DFT results

## BeCd3S4 in I-42m, tetragonal, Vac_Be center
HSE06 hybrid DFT results
E(4+/2+) - E_VBM: 0.00 eV
E_CBM - E(4+/2+): 2.70 eV
E(2+/0) - E_VBM: 0.69 eV
E_CBM - E(2+/0): 2.01 eV
E(0/2-) - E_VBM: 1.30 eV
E_CBM - E(0/2-): 1.40 eV

## wurtzite BeO in P63mc, hexagonal, (B_Be–F_O) defect complex
HSE06 hybrid DFT results
remark: B_Be–F_O can rearrange into a lower defect
binding energy of the complex (E_F at the VBM, positive if bound): -0.98 eV
binding energy of the complex (E_F at midgap, positive if bound): -0.98 eV
binding energy of the complex (neutral defects, positive if bound): 3.26 eV

## Y5PTe5 in C2/m, (001) surface, ending in half a plane of Te over Te and Y
r2SCAN+rVV10 results
mean in-plane tensile surface stress: 0.6 N/m

## ordered Mg0.75Zn0.25S in P-43m, cubic, S_Zn center, in the growth that favours it most
r2SCAN with HSE06 band edges results
defect formation energy at the valence band maximum (q = -3): 11.80 eV
defect formation energy at the valence band maximum (q = -4): 15.97 eV

## (10-1) Sc2Se2O10Te surface in P21/c, monoclinic, terminated by half a plane of O over O, O, half a plane of O, 2 O, SeTe, O, Sc2O2, Se2O2, Sc2O2, O, SeTe, 2 O and 2 O
r2SCAN meta-GGA results
O surface-atom displacement along the outward normal, referenced to the slab center: 0.26 angstrom

## Pd0.254Rh0.746 in Fm-3m, random alloy
r2SCAN meta-GGA results
average NN distance d(Pd–Pd): 2.72 angstrom
average Pd–Rh nearest-neighbor distance: 2.72 angstrom
average NN distance d(Rh–Rh): 2.69 angstrom

## V2Ba3O8 in R-3m, rhombohedral, Cl_O center, site 6c at 0 0 0.33
r2SCAN with HSE06 band edges results
remark: further charges may be stable
E(+/0) - E_VBM: 3.58 eV
E_CBM - E(+/0): 1.80 eV

## (001) Tm3Li2Ge3 surface in Cmcm, orthorhombic, terminated by Ge over Li
r2SCAN meta-GGA results
Ge surface-atom displacement along the outward normal, referenced to the slab center: -0.10 angstrom

## (0001) Pb2Ag5O6 surface in P-31m, trigonal, terminated by half a plane of Pb over 3 O
r2SCAN meta-GGA results
mean in-plane tensile surface stress: 1.0 N/m

## bixbyite In2O3 in Ia-3, cubic, vanadium atom occupying an indium lattice site, site 24d at 0.28 0 0.25
r2SCAN with HSE06 band edges results
remark: further charges may be stable
emission FWHM at 300 K for hole capture in charge state +1: 0.53 eV

## (100) Zn4Cu2Sr9O14 surface in C2/m, monoclinic, terminated by O over SrO2
r2SCAN meta-GGA results
surface energy: 0.7 J/m²

## double perovskite WCaSr2O6 in P21/c, monoclinic, N_O center, site 4e at 0.27 0.73 0.45
r2SCAN with HSE06 band edges results
remark: further charges may be stable
luminescence band width at 300 K for capture of an electron by the defect with charge 0: 0.75 eV

## Mo2O4(P2O7) in Pnma, S on O's site, site 4c at 0.05 0.25 0.08
r2SCAN with HSE06 band edges results
remark: further charges may be stable
N_unpaired (q = +4): 0.00
N_unpaired (q = +3): 1
N_unpaired (q = 0): 0.00

## Ga2SbSe4 in P4/nnc, tetragonal, Vac_Se center
r2SCAN+rVV10 with HSE06 band edges results
E(2+/0) - E_VBM: 0.79 eV
E_CBM - E(2+/0): 1.69 eV
E(0/2-) - E_VBM: 1.44 eV
E_CBM - E(0/2-): 1.05 eV
E(2-/3-) - E_VBM: 1.88 eV
E_CBM - E(2-/3-): 0.60 eV

## columbite-type V2ZnO6
r2SCAN with HSE06 band edges results
p-type pinning level above the valence band edge: 1.93 eV
depth of the n-type pinning level below E_C: 0.51 eV

## (110) ZnSO4 surface in Pnma, orthorhombic, terminated by O over O
r2SCAN meta-GGA results
E − E_VBM of occupied surface states: 0.21 eV
energy of the lowest unoccupied surface state below the CBM: 0.31 eV
mean in-plane tensile surface stress: 0.9 N/m

## CeMg2Ni9 in R-3m, (0001) surface, ending in Ni over Mg
r2SCAN meta-GGA results
work function: 3.6 eV

## (10-11) HgK4As2 surface in R-3m, rhombohedral, terminated by K over K and As
r2SCAN+rVV10 results
surface energy: 0.3 J/m²

## (011) CdRbBr3 surface in Pnma, orthorhombic, terminated by Br over Cd, from the bulk band edges
HSE06 hybrid DFT results
valence band maximum below the vacuum level: 7.4 eV

## CrPd2Se6 in C2/m, monoclinic
r2SCAN+rVV10 results
exfoliation energy (E_exf): 23.7 meV/Å^2
E_exf: 93 meV atom⁻¹
E_exf (unrelaxed layer): 30.4 meV/Å^2
exfoliation energy from a more stable stacking: 30.7 meV/Å^2
single-layer electronic density of states at the Fermi energy: 0.29 per eV per atom

## Y4Cu7O16 in P-1, neutral Y vacancy, site 2i at 0.15 0.82 0.21, Y-rich
r2SCAN meta-GGA results
unrelaxed defect formation energy: 13.10 eV
ΔM_net: 1 Bohr magnetons

## (10-11) Hg3Li surface in P63/mmc, hexagonal, terminated by 2 Hg over LiHg
r2SCAN meta-GGA results
surface energy: 0.5 J/m²

## kyanite (Al2SiO5) in P-1, triclinic, B_Si center, site 2i at 0.21 0.7 0.07
HSE06 hybrid DFT results
remark: further charges may be stable
E(+/0) - E_VBM: 0.69 eV
E_CBM - E(+/0): 7.03 eV
E(0/-) - E_VBM: 1.49 eV
E_CBM - E(0/-): 6.23 eV

## monoclinic HfO2, (Ca_Hf–Lu_Hf) defect complex
PBE0 results
remark: the host may rearrange around Ca_Hf–Lu_Hf(-1); the host may rearrange around Ca_Hf(0)
binding energy of the complex (Ca_Hf^0 + Lu_Hf^- -> (Ca_Hf–Lu_Hf)^-, positive if bound): 0.43 eV

## (001) orthorhombic SrGe2 surface, terminated by Sr over 2 Ge, from the bulk band edges
HSE06 hybrid DFT results
valence band maximum below the vacuum level: 3.2 eV

## Cs2GeSe4 in C2/m, (110) surface, ending in Cs over Se
r2SCAN+rVV10 results
mean in-plane tensile surface stress: 0.1 N/m

## (100) SrCuSe2O6 surface in C2/c, monoclinic, terminated by O over Se, from the bulk band edges
HSE06 hybrid DFT results
electron affinity: 3.2 eV

## (100) Al2NiGd surface in Cmcm, orthorhombic, terminated by Al2NiGd over Al2NiGd
r2SCAN meta-GGA results
Al surface-atom displacement along the outward normal, referenced to the slab center: -0.02 angstrom
Ni surface-atom displacement along the outward normal, referenced to the slab center: -0.10 angstrom
Gd surface-atom displacement along the outward normal, referenced to the slab center: -0.03 angstrom

## MoCdTeO6 in P-421m, tetragonal, Tm_Cd center, in the growth that favours it most
r2SCAN+rVV10 with HSE06 band edges results
remark: further charges may be stable
defect formation energy with E_F halfway between the VBM and CBM: -0.41 eV

## (20-1) Ni5Ba2Ge4 surface in C2/m, monoclinic, terminated by Ni over Ba
r2SCAN meta-GGA results
work function: 3.2 eV

## baddeleyite (ZrO2), (Ta_Zr–Vac_Zr) defect complex
HSE06 hybrid DFT results
remark: the host may rearrange around Ta_Zr–v_Zr(0)
metastable E(0/-) - E_VBM: 1.86 eV
metastable E_CBM - E(0/-): 3.35 eV

## ε-SnAg3 in Pmmn, orthorhombic, dilute solid solution of sulfur
r2SCAN meta-GGA results
remark: it replaces Sn; with a chemical potential of 0.0 eV for the replaced atom
solution energy relative to the elemental solute: 0.28 eV